Calculated properties

Formula; Space group; Case; Theory; Remark; Computed band gap E_g [eV]
Mg4HgSSe4; R3m, No. 160; -; MN15; -; 3.0
GaAlB2N4; R3m, No. 160; under 6 GPa pressure; AM05; -; 2.6
Na2MoBr6; R-3; -; HSE06 hybrid DFT; doubtful; 1.1
YScIn2N4; I4/mmm; -; DFT (PBEsol); doubtful: the gap is so narrow that the bands may be crossed or inverted; 0.1
HgInSbS; Cm, No. 8; -; BLYP; -; 0.0
CoPtSi4; P4/mmm; at 3 GPa; DFT-LDA; -; 0.0
TaNbN2; Amm2, No. 38; -; DFT-LDA; -; 0.0
V3Zn; Pm-3n, No. 223; constrained to the V3Au lattice; HSE06 hybrid DFT; -; 0.0
CaBr2 (calcium bromide); Fm-3m, No. 225; -; optB88-vdW; -; 3.8
CsNaCdO2; C2/m, No. 12; -; B3LYP; -; 2.9
VRu5; Cmmm, No. 65; -; PBEsol+DMFT; -; 0.0
PbMgSnS3; Imm2, No. 44; -; mBEEF; -; 0.7
La2Fe2Al2C; C2/m, No. 12; +1.6% biaxial strain in (001), no Poisson relaxation; r2SCAN meta-GGA; -; 0.0
antifluorite sodium selenide; Fm-3m, No. 225; -; GW (G0W0@LDA); -; 3.4
CsKNaSb; P-3m1, No. 164; -; rMGGAC; -; 1.3
CsRbK2Cd4As4; C2/m, No. 12; +1.2% strain applied along the [001] axis; r²SCAN+D4; doubtful: the gap is so narrow that the bands may be crossed or inverted; 0.1
Y3PtAg2; P4/mmm, No. 123; -; DFT-LDA; -; 0.0
Rb2PbCd2Te4; C2/m, No. 12; -; HISS; -; 2.0
AuMg5; P-62m, No. 189; -; HSE06 hybrid DFT; -; 0.0
InSnSb; P3m1, No. 156; -1.5% strain applied along the [0001] axis; HSE06 hybrid DFT; -; 0.0
Rh2CuSi2; P4/mbm, No. 127; -; r2SCAN meta-GGA; -; 0.0
VSnO2; R-3m, No. 166; -; r²SCAN+SOC; -; 0.0
Ag4I3Br; I-42m; -; HISS; -; 2.9
NbBSe; R-3m, No. 166; +1.5% strain applied along the [1-100] axis; HSE06+D3(BJ); -; 0.0
In3BP4; Pmm2, No. 25; constrained to the Ga3BP4 lattice; HSE06 hybrid DFT; -; 0.6
Ca3GeF2; Cmcm; -; PBE0; -; 2.1
In3GaSb4; Amm2, No. 38; -; HSE06 hybrid DFT; -; 0.2
Cu2InGaS4; I-4; -; evGW0@r²SCAN; -; 2.6
As3AlN4; R3m; -; HISS; doubtful: it relaxed to a cell whose proportions differ from the given one's by over 8%; 1.3
ZrTiPdIn; P4mm; -; DFT (PBEsol); -; 0.0
CaZn3SeTe3; R3m, No. 160; (0001) plane strained biaxially by -0.8%; HSEsol; -; 2.1
Cd3ZnS4; P-43m, No. 215; under 6 GPa pressure; HSE06 hybrid DFT; -; 2.4